Simulation summary

[r²SCAN] PdP2O6 (Pmna), (001) facet, top layer half a plane of O, then 2 O and PdP2: surface formation energy = 1.09 J/m²
[r²SCAN] LiNb3O8 (lithium triniobate) (P2_1/c), (10-1) facet, top layer 4 O, then Nb: offset of occupied surface levels above the VB edge = 0.93 eV, direction-averaged surface stress (tensile positive) = -0.4 N/m
[r2SCAN+rVV10 with HSE06 band edges] DyTlSe2 (R-3m), Dy monovacancy (VDy), in the growth that favours it most: defect formation energy of the 0 charge state for E_F at the valence band edge = 1.09 eV, defect formation energy of the -1 charge state for E_F at the valence band edge = 1.10 eV, defect formation energy of the -2 charge state for E_F at the valence band edge = 1.14 eV, defect formation energy of the -3 charge state for E_F at the valence band edge = 1.21 eV
[HSE] Sc5Cu5O13 (P1), (211) facet, top layer O, then O and 3 O, from the bulk band edges: IP = 5.72 eV
[r2SCAN with HSE06 band edges] RhSbAs (P2_1/c), O atom occupying an As lattice site (OAs) (remark: further charges may be stable): zero-phonon transition energy for hole capture by the q = -1 defect = 0.38 eV, reorganisation energy λ for hole capture by a centre of charge -1 = 0.17 eV, average phonon energy for hole capture in charge state -1 = 14 meV, lower bound on the Huang–Rhys factor S for hole capture in charge state -1 = 12.2, classical activation energy for non-radiative capture of a hole by the defect with charge -1 = 0.06 eV
[HSE] Rh2SrO4 (Pmmn), (001) facet, top layer half a plane of Rh, then Sr, from the bulk band edges: E_vac − E_CBM = 1.37 eV
[r2SCAN with HSE06 band edges] paracelsian-type Ga2SrSi2O8, Sr monovacancy (VSr) (remark: further charges may be stable): trap level E_t − E_v (2-/-) = 2.43 eV, trap depth E_c − E_t (2-/-) = 3.53 eV
[r²SCAN] Sc4Ba3O9 (R-3m), neutral O monovacancy (VO), site 18h at 0.16 0.84 0.78, O-rich: unrelaxed formation energy E_f = 6.75 eV, total moment difference (final − initial) = 0.0 μ_B